DFT results

crystal, space group, theory, "lowest zone-center optical phonon frequency (MLIP, imaginary shown as negative) [cm⁻¹]", highest Γ-point phonon frequency without LO-TO splitting (machine-learning potential) [cm⁻¹], lowest phonon frequency at cell-doubling wavevectors from a machine-learning potential (negative if imaginary) [cm⁻¹], "frequency of the most unstable phonon mode with a machine-learned interatomic potential (negative, or 0 if all modes are stable) [cm⁻¹]", MLIP maximum phonon frequency [cm⁻¹], average vibrational frequency calculated with a machine-learned force field [cm⁻¹]
RbI₂Br, No. 198, "PET-MAD, harmonic (on a structure that the potential relaxed and DFT didn't)", 22, 159, 17, 0, 169, 68